[GW (G0W0 from PBEsol)] RbGaH2 (space group Pnma), In substituting for Ga, 1 in 16: theoretical largest Eg near the Fermi energy = 2.396 eV, theoretical E_LUMO − E_HOMO = 2.396 eV
[HSE] VPd12 intermetallic (space group #204), Pt_Pd center, 4.17% Pt doping: electronic DOS in a window of about ±0.4 eV centered on the Fermi energy = 0.822 states/eV per atom
[HSE12s] SrGeTeO6 (space group P312): theoretical direct band gap = 5.780 eV
[rev-vdW-DF2] Bi3SbS3Te3 (space group #8), P_S center (next to 3 Bi), 1 of 9 replaced (remark: doubtful: it includes the strain energy of another functional's geometry): substitution energy = 1.65 eV
[GGA-PBEsol] SrAgIn2 (space group R-3m): elastic stiffness c13 = 26.75 GPa, elastic stiffness c33 = 45.16 GPa, elastic stiffness c44 = 21.48 GPa, Hill-averaged Poisson ratio = 0.301, aggregate compressional wave velocity VP = 3.228 km/s, shear sound speed (polycrystalline) = 1.721 km/s
[HSE] Fe4Co3 intermetallic (space group #166), (10-11) surface plane, 10.1 Å thin film (remark: doubtful: it includes the strain energy of another functional's geometry): specific surface energy = 2.67 J/m2
[GGA-PBEsol] C15 ZrMo2 (space group Fd-3m), Ta substituting for Zr, 1 in 8: substitution energy = 0.54 eV
[GGA-PBEsol] Zr3C, (11-20) film, about 8 Å thick, with Ti for the outermost Zr: theoretical energy gap = 0.00 eV
[HSE12s] BaZn2Al intermetallic (space group #166), (11-20) surface plane, 6.6 Å thin film (remark: doubtful: it includes the strain energy of another functional's geometry): specific surface energy = 0.61 J/m2
[revTPSS] SbSe2 (space group #12), nanosheet, 2-layer stack: E_vac − E_VBM = 5.10 eV
[r2SCAN+D3(BJ)-ATM] Bi3Sc2SbTe9 (space group #1), V_Bi[0] center (site 3 of 3), simulation box of 30 atoms (remark: doubtful: the moment doesn't fit the electron count, so bands are partly filled on this k-mesh): total spin moment ms of the cell = 0.834 μB, largest atomic spin magnetic moment = 0.205 μB
[GGA-PBEsol] 3R-copper indium oxide, Gd_In center, 1 of 7 replaced: cell length a = 3.348 Å, lattice constant c = 17.23 Å, mean distance between the dopant and its 6 nearest neighbours = 2.295 Å, lattice volume change on a per-atom basis = 2.199 %
[LDA] Si5CGe4 (space group Cm), (010) surface, 7.5 Å film: theoretical energy gap = 0.00 eV
[BEEF-vdW] Hf5NbIn2 (space group C2/m): electronic DOS in a window of about ±0.4 eV centered on the Fermi energy = 0.930 states/eV per atom
[HSE] titanium zirconium tantalum selenide TiZrTaSe6, Sn_Ti center in a sheet, 1 of 4 replaced (remark: doubtful: it includes the strain energy of another functional's geometry): substitution energy = 2.88 eV
[TASK] LaY5N6 (space group C2/m): harmonic mean of the directional hole effective masses = 0.432 m0
[HSE] magnesium silver indium selenide Mg2AgInSe4 (space group #121), Au_Mg center, 10% Au doping: theoretical largest Eg near the Fermi energy = 1.136 eV, total spin moment ms of the cell = 1 μB, largest atomic spin magnetic moment = 0.235 μB
[GGA-PBEsol] Sc3Ti3FeBiSb (space group P-6): theoretical density = 6.244 g/cm^3, average nearest-neighbour interatomic distance = 2.701 Å, cell length a = 7.319 Å, lattice constant c = 3.812 Å, avg. distance from Bi to its 9 NNs = 2.985 Å, avg. distance from Sb to its 9 NNs = 2.940 Å
[GGA-PBEsol] CuCoS2 (space group P21/m): GH = 33.75 GPa, Young's modulus E in the Hill approximation = 92.41 GPa, maximum phonon frequency at Γ (simulation cell) = 432.4 1/cm, Hill-averaged Poisson ratio = 0.369, aggregate compressional wave velocity VP = 5.703 km/s, shear sound speed (polycrystalline) = 2.599 km/s
[rSCAN] Ag3Y3Si2Ge (space group #157), As_Si center, 1 of 6 replaced: electronic DOS in a window of about ±0.4 eV centered on the Fermi energy = 0.197 states/eV per atom
[r2SCAN+SOC] NbMoSn2S8 (space group Pmm2), Ga substituting for Sn (site 2 of 2), 1 in 4: electronic DOS in a window of about ±0.4 eV centered on the Fermi energy = 0.496 states/eV per atom
[r²SCAN] SnGe2 (space group Imma), (110) surface, 6.0 Å film, hydrogen-capped: E_surf with the bulk solid and H2 molecules as reference states = 0.379 J/m2
[r²SCAN] Ba2MgBi2 intermetallic (space group #36), (100) surface plane, 9.9 Å thin film: E_vac − E_VBM = 3.50 eV
[MACE-MPA-0 (machine-learned potential)] hafnium selenide Hf2Se3 (space group #148), H_i[0] center, supercell size: 30 atoms, chemical potential limit: Se-rich: formation enthalpy = -0.10 eV